Calculated properties

* bare Ta(110) slab, surface Ta atom (bonded to H and 10 Ta, and to Si and I of the adsorbate; 0.2 Å above the adsorbate-free surface's top heavy atom) beside reacted SiH2I2 (split into SiH (on Ta), H (on Ta) and 2 × I (on Ta)), adsorbate coverage of 0.81 per nm²: RPBE ΔSCF on r²SCAN+rVV10 geometries (remark: its lab check passed, but had no case like this; other products may be lower) Ta 4f7/2 core-level binding energy (CLBE, Fermi-level reference, aligned to one measured peak) 22.32 eV, binding energy offset of the tantalum 4f7/2 photoemission peak from the substrate's own peak 0.75 eV
* uncovered, distorted (100) face of TaN in its cubic phase, surface Ta atom (bonded to 5 N, and to O of the adsorbate; 0.5 Å below the adsorbate-free surface's top heavy atom; one of 2 alike) beside the adsorbed product of the step MoO2Cl2 → MoO2Cl* + Cl*, adsorbate coverage of 0.65 per nm²: RPBE ΔSCF on r²SCAN+rVV10 geometries (remark: its lab check passed, but had no case like this; the thin slab distorts; the surface is metastable, as it has a lower form; the program warned about the relaxation's electronic state; the slab is probably too thin, so it may be 0.4 eV off; its calibration, in a metal, may not carry over; the product may have lower forms) Ta 4f7/2 core-level binding energy (CLBE, Fermi-level reference, aligned to one measured peak) 24.12 eV